Compound, Symmetry, Method, Average nearest-neighbor distance at the 4-coordinate C site [Å]
C5Si3, "Pm, no. 6", r2SCAN meta-GGA, 1.791